Simulation summary

PbLaZnNbO6 (R3, rhombohedral) / LDA / hole mass (harmonic mean over directions) 2.221 m_e
MnPb2 (I4/mcm, tetragonal), +4.5% shear, axes [110] and [001] / MS1 / net magnetic moment 0.00 μB per atom
Sr2Cu (I4/mcm, tetragonal) / OFR2 / density of states within about 0.2 eV of the Fermi level 0.849 states/eV per atom
Ti3Te2 (I4/mmm, tetragonal) / LDA / volume 20.8 Å³ per atom